PBEsol predicts that O2Sc6Se3Te in C2/m, no. 12 has a near-Fermi-level density of states (DOS, window half-width ≈ 0.4 eV) of 0.544 states/eV per atom, a modulus of rigidity (Hill average) of 50.89 GPa, a Young's modulus (Voigt–Reuss–Hill average) of 130.2 GPa, a highest Γ-point phonon frequency of the simulation cell of 330.7 cm-1, a ΔE_mix vs. R-3m Sc2SeTe and R-3m Sc2SeO of 166.9 meV/atom and a Hill-averaged Poisson ratio of 0.279.
When CuSeO3 (phase not stated) at ambient pressure is measured, the band gap is 3.9 eV. HSE06+D3(BJ) gives CuSeO3 (copper selenite) in P-1, no. 2 (under an applied pressure of 2 GPa) (remark: not the ground state) a theoretical band-gap energy of 3.01 eV.
PET-OMAD-S (machine-learned potential) predicts that MoNb4Ta in Cmmm, no. 65 (remark: without LO-TO splitting) has a highest-frequency Γ mode without LO–TO splitting of 223 cm-1.
r²SCAN predicts that Cd3SeTe2 in C2/c, no. 15 has a near-Fermi-level density of states (DOS, window half-width ≈ 0.4 eV) of 0.247 states/eV per atom.
PBEsol predicts that CGaV2 in R-3m, no. 166 has an electrical resistivity at 300 K of 20.0 μΩ-cm.
r²SCAN+SOC predicts that Br5I3Pt4 in P1, no. 1 (remark: doubtful: it includes the strain energy of another functional's geometry) has a ΔE_mix vs. P21/c PtI2 and P21/c PtBr2 of 8.309 meV/atom.
r²SCAN predicts that Al2SbAs in P4/mmm (+2.4% uniaxial strain along [110]) has an average transverse strain of -0.523 %.
GFN1-xTB (tight binding) gives BGa3P4 in Pmm2, no. 25 a modulus of rigidity (Hill average) of 44.11 GPa, a Young's modulus (Voigt–Reuss–Hill average) of 112.0 GPa, a Hill-averaged Poisson ratio of 0.269, a Vickers hardness (empirical model) of 6.661 GPa, a longitudinal acoustic velocity (polycrystalline average) of 6.211 km s⁻¹ and a S-wave velocity of the polycrystalline material of 3.491 km s⁻¹.
PBEsol+DMFT gives CMo2N2Ti in Cm, no. 8 a highest long-lived on-site d-electron moment in the paramagnetic (PM) phase of 0.074 μB, a largest unscreened (instantaneous) d-shell local moment of 1.678 μB and a mass enhancement m*/m of 1.098.
PET-OMat-S (machine-learned potential) gives Cs4STe in R-3m, no. 166 a compression modulus of 11 GPa.
PBEsol gives Ba10P7Sb in C2, no. 5 a theoretical band-gap energy of 0.70 eV.
PBEsol predicts that InZr3 in P6_3/mmc, no. 194 has a lowest Γ-point phonon frequency excluding acoustic modes (imaginary reported as negative) of 83.79 cm-1.